Calculated properties

According to WC, an isolated sheet of vanadium disulfide has a work function of 5.56 eV.
According to GGA-PBE, Mn3PtAu2Sb3 (P3m1, trigonal) (using the Mn3PtNi2Sb3 cell parameters) has a magnetic moment of 1.44 μB per atom.
At the HSE06@PBE level, Sn3S5Se (P3m1, trigonal) (0.5 GPa) shows a theoretical band gap of 1.44 eV.
At the WC level, RuPt2NiSi2 (R-3m, rhombohedral) shows a density of states within about 0.2 eV of the Fermi level of 0.893 states/eV per atom.